With r2SCAN on HSE06 geometries, we obtain for Si on Al's site next to Y on Al's site in α-Al2O3 [R-3c] (charge 0, spin 1/2, about C3 symmetry, nucleus: O with 1 Si at 1.71 Å and 3 Al at 1.90 to 2.11 Å, 1.71 Å from the atom with the most spin, mean of 3 alike) (remark: this charge is never the stable one; in a test radical the isotropic part was over 25% off the all-electron value) a ¹⁷O hyperfine coupling (A_xx + A_yy + A_zz)/3 of -41.7 MHz and a ¹⁷O anisotropic HFCC A_aniso (A∥ = A_iso + 2A_aniso) of -5.01 MHz.

Calculations on substitutional Zr on the Hf site next to a Cu interstitial in monoclinic HfO₂ (charge +2, spin 1/2, about C1 symmetry, nucleus: O with 1 Cu at 1.90 Å and 3 Hf at 2.14 to 2.20 Å, 1.9 Å from the atom with the most spin, the lower in isotropic coupling's size of 2 such) with hybrid DFT (HSE06) yield a ¹⁷O hyperfine coupling (A_xx + A_yy + A_zz)/3 of -32.5 MHz, a ¹⁷O anisotropic HFCC A_aniso (A∥ = A_iso + 2A_aniso) of -16.6 MHz, an oxygen-17 quadrupole coupling constant (QCC) of -3.27 MHz, an asymmetry of the EFG tensor of 0.48, an atomic spin population (Voronoi partitioning) of 0.090 electrons and a PAW-sphere s spin population of the atom of 0.004 electrons.